Computed values

rev-vdW-DF2 predicts that Cl2 adsorbed on bare Cu(111) (coverage 1.14 per nm², reacted: split into 2 × Cl (on Cu), 1 Cl-Cl bond opened) has a d_min(Cl_ads-Cu_surf) of 2.37 Å.